Simulation summary

HfO₂ with the monoclinic P21/c structure, Pb acceptors on 9.38% of the cation sublattice, O-site vacancies (4.69%) providing charge compensation, fully relaxed Hf₂₉Pb₃O₆₁ supercell, one special quasi-random structure by DFT-r2SCAN (remark: not checked against measurements) => average ion-clamped dielectric constant ε_∞ 4.78
indium(III) nitride (InN) (P6₃mc, No. 186), C_N at the (0001) I1 stacking fault, charge state -1 by PBEsol on r²SCAN geometries (remark: not checked against measurements) => dopant segregation energy at the site closest to the fault plane, taken from the side of the polar fault with the lower dopant energy, negative values meaning segregation is favored -0.009 eV
low-density a-InGaZnO₄ model with ρ = 5.24 g·cm⁻³, Ga atom (bonded to 4 O at 1.83 to 1.85 Å), undefected host, quenched structure no. 6 by LAK on r²SCAN geometries (remark: such values missed their lab check; a learned potential made the glass) => C_Q(⁷¹Ga) -14.3 MHz
pristine Ag(111), ordered monolayer of the thiol C11H24S (R-SH → RS* + ½ H2, R = undecyl), 5.56 molecules/nm², 2 per cell by optB88-vdW on rev-vdW-DF2 geometries (remark: not checked against measurements; without the metal adatoms that real thiolates bind) => energy change per molecule on reaction of the gas with the uncoated surface (negative if energy is released) -1.92 eV
the reaction SiBr3N(CH3)2* → N(CH3)2* + SiBr3* on Si-terminated tetragonal WSi2(112) by harmonic transition-state theory on optB88-vdW//rev-vdW-DF2 (remark: the same calculation in rev-vdW-DF2 missed its lab check on barriers; the saddle is mainly another motion than the bond's breaking; further bonds break past the saddle) => log10 of the forward rate constant in s⁻¹ at 200 °C 5.5, log10 of the forward rate constant in s⁻¹ at 300 °C 6.8, log10 of the forward rate constant in s⁻¹ at 400 °C 7.8, log10 of the backward rate constant in site⁻¹ s⁻¹ at 300 °C and unit coverages -4.6, log10 of the reaction probability per incident gas molecule at 300 °C -2.8
a-SiO₂ (4.1 OH/nm²), reaction O-[C3H9Si]* + Ru(dmpd)2 → O-Ru(dmpd)* + [C3H9Si]dmpd (Ru(dmpd)2 = bis(2,4-dimethylpentadienyl)ruthenium) at a full inhibitor layer of (dimethylamino)trimethylsilane (bound by SiMe3(NMe2) + H* → SiC3H9* + C2H7N; 2.8 per nm²), 1.45 nm² supercell by ωB97M-V//r²SCAN+rVV10 (remark: not checked against measurements; from a constrained structure, not a true saddle; one patch of a glass that a learned potential made; the slab has a lower form) => apparent barrier (transition state vs. separated reactants) 3.86 eV, reaction barrier from the adsorbed state 4.56 eV
alpha-cobalt, diffusion of cobalt-site copper via cobalt vacancies, path: the lowest for long-range travel by RPBE (remark: a rival form or path lies close; this method missed its lab check) => lowest eigenvalue of the saddle-point elastic dipole tensor relative to the orientation-averaged ground state (positive for lattice expansion) -1.1 eV, second-largest eigenvalue of the migration dipole tensor P_sad − ⟨P_gs⟩, ground state averaged over its orientations, positive sign for dilation -0.8 eV, highest principal value of the activation elastic dipole tensor (saddle point minus orientation-averaged ground state, positive for expansion) 8.5 eV
reaction Co(CO)₂(NO)(g) + e⁻ → Co(CO)₂(g) + NO⁺(g) + 2e⁻ by r²SCAN-D4//ωB97X-D3(BJ) (remark: not checked against measurements; the double hybrid and the other functionals disagree) => thermochemical reaction threshold ΔE(0 K) 12.03 eV
an extra K atom in amorphous Zn2SiO4, charge +1, mean over cells by DFT-r2SCAN (remark: a learned potential made the glass) => Bader charge of K in the initial-state minimum before the hop 0.84 e, net magnetic moment (spin) before the hop 0 Bohr magnetons, K nearest-neighbor distance before migration 2.51 Å, host strain energy at the start of the migration path 0.67 eV
β-silicon nitride, substitutional sulfur on the nitrogen site, charge -2, spin 1/2, on the N site with 3 Si at a mean 1.74 Å, about C1 symmetry, nucleus: S with 2 Si at 2.21 to 2.22 Å, part of the defect, 2.21 Å from the atom with the most spin by DD-PBE0 on HSE06 geometries (remark: this charge is never the stable one; the isotropic part lacks core polarization) => A_iso(³³S) 3.81 MHz, ³³S anisotropic hf interaction constant b (A_parallel = a_iso + 2b) 14.4 MHz
gas-phase conversion of TiBr₄ to Ti(SiH₃)Br₃ via silylation by Si₂H₆ with release of SiH₃Br by transition-state theory with Eckart tunneling on ωB97M-V//ωB97X-D3(BJ) (remark: not checked against measurements) => log₁₀ of the rate coefficient in cm³ molecule⁻¹ s⁻¹ at 100 °C in the high-pressure limit -37.2, log₁₀ of the rate coefficient in cm³ molecule⁻¹ s⁻¹ at 200 °C in the high-pressure limit -32.3, log₁₀ of the rate coefficient in cm³ molecule⁻¹ s⁻¹ at 300 °C in the high-pressure limit -29.1, log₁₀ of the rate coefficient in cm³ molecule⁻¹ s⁻¹ at 400 °C in the high-pressure limit -26.8
gas-phase dissociative attachment (e + CH₂FCHF₂ → CH₂F⁻ + CHF₂), parent molecule: 1,1,2-trifluoroethane by PBE0-D3(BJ)//ωB97X-D3(BJ) (remark: not checked against measurements) => thermochemical reaction threshold ΔE(0 K) 3.80 eV
a-C:H (36 at.% H, C₉₆H₅₄), reaction C=C + H2O → C(OH)-CH of one molecule with one C=C bond, at one 1.35 Å bond picked for a low transition state, with the attacked C bonded to 3 C, and the double bond's other C to 3 C at angles of 109° and 115° to the bond by rev-vdW-DF2 on r²SCAN+rVV10 geometries (remark: the same calculation in r2SCAN+rVV10 missed its lab check on reaction energies; the glass is a bond-switching model) => reaction energy relative to the gas-phase molecule and the pristine glass (negative = exothermic) 0.19 eV
In-Ga-Zn oxide (amorphous, 1:1:4 metal atomic ratio), In atom (neighbours O at 2.03, 2.06, 2.10 and 2.13 Å; nearest metal Zn at 3.08 Å; 2.5 Å from the defect) at an O vacancy (charge +1; the missing O was bonded to 1 In, 1 Ga and 2 Zn; nearest metals Ga at 1.8 Å, Zn at 2.0 Å, In at 2.5 Å, Zn at 2.6 Å and Ga at 3.2 Å) by HSE06 on r²SCAN geometries (remark: a learned potential made the glass; this form is never the stable one in HSE06) => l = 0 component of the spin population in the atom's PAW augmentation sphere 0.002 electrons, atomic p spin population (PAW sphere) 0.002 electrons, d-projected spin population within the atomic PAW sphere 0.002 electrons
SnRhHf (P6̄2m, No. 189), geometry optimized at the r²SCAN level by LAK + Boltzmann transport with a constant mean free path (remark: not checked against measurements) => transverse ordinary magnetoresistance Δρ/ρ_0 (three-axis mean, B × mean free path = 100 T·nm) 1.6 %, transverse ordinary magnetoresistance Δρ/ρ_0 (three-axis mean, B × mean free path = 1000 T·nm) 72 %, three-axis-averaged longitudinal orbital magnetoresistance at Bλ = 100 T·nm 1.1 %, three-axis-averaged longitudinal orbital magnetoresistance at Bλ = 1000 T·nm 40 %
monoclinic HfO2 (P21/c), Sn on Hf's site next to interstitial H, charge -1 by DFT-r2SCAN => QTAIM charge of a single Hf atom 4.2 Å away from the defect centre 2.64 e
N_O in amorphous In-Ga-Zn-O (In:Ga:Zn = 1:4:1), charge +1, as N bonded to an O, with O bonded to Ga at 1.84 Å, Ga at 2.34 Å, In at 2.57 Å, and N bonded to Ga at 1.90 Å, Ga at 2.12 Å, Ga at 2.16 Å by DFT-r2SCAN (remark: a learned potential made the glass) => bond length d(O-N) 1.553 Å, highest harmonic wavenumber of the defect with the host atoms frozen 747 1/cm, net Bader charge of that oxygen atom -0.91 e, net Bader charge of that nitrogen atom -0.92 e
Tl-doped Si (Fd-3m, 7.7×10²⁰ cm⁻³, 1.56 at.% substitutional Tl), periodic charge-neutral doping, pristine r2SCAN lattice constants, SOC not included by DFT-r2SCAN (remark: not checked against measurements) => ΔE_V on doping (host-core aligned) 0.237 eV, remaining spectral weight at the top of the valence band 78 %, Tl-projected weight of the valence-band edge 10 %, conduction-band shift ΔE_c relative to the undoped crystal, aligned at the host cores 0.050 eV, remaining spectral weight at the bottom of the conduction band 97 %, Tl-projected weight of the conduction-band edge 1.7 %
In-Ga-Zn oxide (amorphous, 1:1:2 metal atomic ratio), In atom (neighbours O at 2.09, 2.16, 2.16, 2.31 and 2.57 Å; nearest metal Ga at 3.18 Å; 2.05 Å from the defect) with the most spin in its sphere at an O vacancy holding one H (charge 0; as H on metal; the missing O was bonded to 1 In, 1 Ga and 2 Zn; nearest metals In at 2.0 Å, In at 2.0 Å, Zn at 2.1 Å, Ga at 2.6 Å and Zn at 3.3 Å) by HSE06 on r²SCAN geometries (remark: not checked against measurements; a learned potential made the glass; it may ionize in a larger cell; this method's Ga and In couplings were 30 to 70% too small in two measured radicals; the isotropic part lacks core polarization; this form is never the stable one in HSE06) => isotropic hyperfine constant A_iso of ¹¹⁵In 2199 MHz, smallest-magnitude eigenvalue of the In-115 hyperfine matrix 2145 MHz, ¹¹⁵In A-tensor principal value (middle by absolute value) 2149 MHz, largest-magnitude principal value of the ¹¹⁵In hyperfine tensor 2304 MHz
oxygen vacancy with incorporated chlorine near the interface between amorphous Al₂O₃ and the amorphous InGaZnO₄ beneath it, at a depth of 0.7 Å in amorphous InGaZnO₄ from interface 2 by DFT-r2SCAN (remark: one site in one model; not checked against measurements) => energy gain on capture of a free Cl atom (positive if bound) without change of the charge state +1 5.07 eV
amorphous hydrogenated silicon carbide (a-SiC:H) containing 42 at.% hydrogen (Si₄₀C₄₄H₆₀ model), reaction Si-C + H2 → Si-H + H-C of one molecule with one Si-C bond, at one 1.88 Å bond picked as typical, with the attacked Si bonded to 1 H and 3 C, and the leaving C to 2 H and 2 Si at angles of 108°, 111° and 112° to the bond, with the molecule beside it, before it reacts by r²SCAN+rVV10 (remark: the glass is a bond-switching model) => Bader effective charge of the Si being attacked 2.72 e, partial charge (Bader) on the leaving C -1.44 e, Bader charge on the attacking H atom of the molecule -0.02 e, Bader charge of the transferred hydrogen 0.00 e
N substituting for S in freestanding pentagonal-structured monolayer PdS₂ by DFT-HSE06 (remark: such sites, shapes and spins missed their lab check) => total magnetic moment (spin only) in charge state -1 0.0 Bohr magnetons, nearest-neighbour N–S distance in charge state -1 1.66 Å, Bader charge of N for the defect in charge state -1 -1.11 e
Mo (Im-3m), free-standing 0.46 nm thick (111) film, 5 atomic layers by PBEsol on rescaled r²SCAN geometries (remark: not checked against measurements) => E − E_bulk per atom at 0 K 1.407 eV/atom, energy relative to bulk, normalised to the nominal surface area (T = 0 K) 3.32 J m-2
gas-phase oxidative addition Ir(MeCp) + H2O → IrH(MeCp)(OH) by transition-state theory with Eckart tunneling on ωB97M-V//ωB97X-D3(BJ) (remark: this method missed its lab check on rates; needs a change of spin, so may be far slower; overstated, as the saddle lies below the reactants; may be far slower at low pressure; strong spin-orbit coupling is left out) => log10 of the fraction of collisions leading to reaction at 100 °C (singlet path, high-pressure limit) 0.0, log10 of the fraction of collisions leading to reaction at 200 °C (singlet path, high-pressure limit) -0.2, log10 of the fraction of collisions leading to reaction at 300 °C (singlet path, high-pressure limit) -0.7, log10 of the fraction of collisions leading to reaction at 400 °C (singlet path, high-pressure limit) -1.3